DFT results

Compound; Space group; Case; Method; Remark; Surface energy σ [J/m2]
(11-23)-oriented CdAl4P4Se surface; R3m, #160; -; DFT-r2SCAN; may be polar; 0.95
(0001)-oriented ThCo3 surface; R-3m, #166; -; DFT-r2SCAN; -; 1.39
(211)-oriented Sr2CaBN3 surface; P4/mmm, #123; -; DFT-r2SCAN; -; 0.78
(332)-oriented La4S3 surface; I-43d, #220; -; DFT-r2SCAN; -; 0.94
(10-12)-oriented Ti2GeN surface; P6_3/mmc, #194; -; DFT-r2SCAN; -; 1.84
mercuric chromate (HgCrO4); Cmcm, #63; (111) surface, no spin; DFT-r2SCAN; -; 0.34
(0001)-oriented HfSeS surface; P3m1, #156; -; r2SCAN+rVV10; -; 0.16
CaPtCd; Pnma; (101) surface; DFT-r2SCAN; -; 0.94
(116)-oriented Ca2La2In2N surface; I4/mmm, #139; -; DFT-r2SCAN; -; 0.48
(100)-oriented Ba2H2O surface; Ibam, #72; -; DFT-r2SCAN; -; 0.44
Rb2OsO2F4; C2/m; (100) surface; r2SCAN+rVV10; -; 0.34
Y2S; P4/nmm; (101) surface; DFT-r2SCAN; -; 1.12
(211)-oriented Cu(NH3)Cl surface; I2_13, #199; -; DFT-r2SCAN; -; 0.14
Cu2Ga2Te3Se; C2; (30-1) surface; r2SCAN+rVV10; -; 0.55
(001)-oriented Be2Sn2AsP3 surface; C2, #5; -; r2SCAN+rVV10; -; 1.18
BiIn3Te2; P-3m1; (01-13) surface; r2SCAN+rVV10; -; 0.48
(120)-oriented Hf5Te4 surface; I4/m, #87; -; DFT-r2SCAN; -; 0.69
(001)-oriented TcCo2In4 surface; P4/mmm, #123; -; DFT-r2SCAN; -; 1.39
(701)-oriented LaMg4Ag2 surface; P4_2/mnm, #136; -; DFT-r2SCAN; -; 0.95
BeSnP2; I-42d; (100) surface; DFT-r2SCAN; -; 0.99
(01-18)-oriented ZnAlPSe surface; R3m, #160; -; DFT-r2SCAN; -; 0.73
(01-1)-oriented Cu2InAlSe3S surface; P1, #1; -; DFT-r2SCAN; -; 0.45
(211)-oriented BeCdGe2As4 surface; I-4, #82; -; r2SCAN+rVV10; -; 0.81
(110)-oriented Li8SrAl4 surface; I4/mmm, #139; -; DFT-r2SCAN; -; 0.71
(001)-oriented Ga4SnSb2Te surface; I-42m, #121; -; r2SCAN+rVV10; -; 0.79
(10-12)-oriented Y10Sn3Sb3 surface; P-62m, #189; -; DFT-r2SCAN; -; 1.02
(0001)-oriented BaCdGa4O8 surface; P-31m, #162; -; DFT-r2SCAN; -; 0.99
(101)-oriented CeRhAl4Si2 surface; P4/mmm, #123; -; DFT-r2SCAN; -; 1.28
(102)-oriented chalcopyrite MgSnAs2 surface; -; -; DFT-r2SCAN; -; 0.68
(11-20)-oriented MnFe8 surface; R-3, #148; -; DFT-r2SCAN; -; 2.38
(10-12)-oriented V2CAs MAX phase surface; -; -; DFT-r2SCAN; -; 1.81
(110)-oriented V3Mn4Al surface; Im-3m, #229; -; r2SCAN+rVV10; -; 2.42